{"formula": "Ni2MnGa", "sg": "I4/mmm", "case": "(100) surface, 3.8 Å film", "xc": "PBE", "surface energy γ [J/m^2]": 1.7}
{"formula": "ScGe2SbSe5", "sg": "P3m1, no. 156", "xc": "rev-vdW-DF2", "average volume per atom [Å3/atom]": 24}
{"formula": "ZrTi2N3", "sg": "P-3m1, no. 164", "case": "neutral missing nitrogen atom (next to 3 Ti and 3 Zr), 24-atom supercell, referenced to the pure elements", "xc": "optB88-vdW", "remark": "doubtful: it includes the strain energy of another functional's geometry", "defect formation energy [eV]": 3.3}
{"formula": "ordered CuAl0.5Ga0.5O2", "sg": "P-3m1, no. 164", "case": "neutral missing aluminum atom, 32-atom supercell, referenced to the pure elements", "xc": "PBE", "defect formation energy [eV]": 9.2}
{"formula": "Ge3Si2C", "sg": "Cm, no. 8", "case": "(010) surface, 5.4 Å thick film", "xc": "PBEsol", "density of states N(E) averaged over approximately E_F ± 0.2 eV [states/eV per atom]": 0.400}
{"formula": "metallic silver", "case": "thin film exposing the (0001) face, thickness ~7 Å, In replacing the outermost Ag atoms", "xc": "PBE", "vacuum work function [eV]": 3.7}
{"formula": "CaPb3I8", "sg": "P-3m1, no. 164", "case": "two-dimensional structure, 2-layer", "xc": "PET-OMat-S+D3(BJ) (machine-learned potential)", "cleavage energy E_cl [J/m^2]": 0.2}
{"formula": "MnFe2", "sg": "P-3m1, no. 164", "xc": "r²SCAN", "remark": "doubtful: it includes the strain energy of another functional's geometry", "ΔH_f [eV atom⁻¹]": 0.2}
{"formula": "CuAl7", "sg": "P2/m, no. 10", "case": "tin incorporated on the aluminum sublattice (site 2 of 5), substitution level 1/28", "xc": "PBEsol", "cell length a [Å]": 4.877, "unit-cell edge length b [Å]": 2.863, "unit cell dimension c [Å]": 9.199, "average distance from the dopant site to its 12 nearest neighbors [Å]": 2.927, "volume change per atom [%]": 1.975}
{"formula": "normal spinel magnesium orthostannate", "xc": "LDA", "maximum zone-centre vibrational frequency of the computational cell [cm⁻¹]": 704.3}
{"formula": "LiH", "sg": "Fm-3m", "case": "Hg substituting for Li, 1 in 27", "xc": "PBEsol", "calculated energy of the lowest unoccupied state relative to the highest occupied state [eV]": 0.000}
{"formula": "SnGe2SeTe2", "sg": "P3m1", "case": "(11-20) surface, 8.3 Å film", "xc": "rSCAN", "electron affinity [eV]": 4.1}
{"formula": "TaNb2C3", "sg": "Immm, no. 71", "case": "(001) surface, 19.0 Å thick film", "xc": "PBEsol", "density of states N(E) averaged over approximately E_F ± 0.2 eV [states/eV per atom]": 0.385}
{"formula": "Hf3TaTi4Si8", "sg": "Pm, no. 6", "case": "neutral hafnium-on-titanium antisite defect (site 3 of 4), 32-atom supercell", "xc": "PBEsol", "avg. 1NN radial relaxation around the defect (+ outward, − inward) [Å]": 0.042, "maximum change in position of a host atom [Å]": 0.055}
{"formula": "elemental sulfur", "sg": "P3_221, no. 154", "case": "bismuth substitutional, substitution level 1/27", "xc": "PBE", "average distance from the dopant site to its 2 nearest neighbors [Å]": 2.565, "volume change per atom [%]": 1.940}
{"formula": "ordered GaP0.5As0.5", "sg": "Pmn2_1, no. 31", "xc": "PBEsol", "ρ_calc [g cm⁻³]": 4.779, "mean distance to the closest neighbouring atom [Å]": 2.376, "cell length a [Å]": 3.912, "unit-cell edge length b [Å]": 6.770, "unit cell dimension c [Å]": 6.439, "mean Ga–neighbor distance (4 nearest neighbors) [Å]": 2.402}